{"compound": "trigonal PbGe7", "space_group": "P3m1", "method": "PET-OMAD-S (machine-learned potential)", "average volume per atom [A^3/atom]": 25}
{"compound": "SnCdO2", "space_group": "P4mm", "system": "at 6 GPa", "method": "r2SCAN+rVV10", "average volume per atom [A^3/atom]": 15}
{"compound": "tetragonal Pb2RuNbO6", "space_group": "P4/mcc", "method": "PBE", "average volume per atom [A^3/atom]": 13}
{"compound": "monoclinic MgZn5S6", "space_group": "Cm", "system": "at 4 GPa", "method": "MACE-MPA-0 (machine-learned potential)", "average volume per atom [A^3/atom]": 20}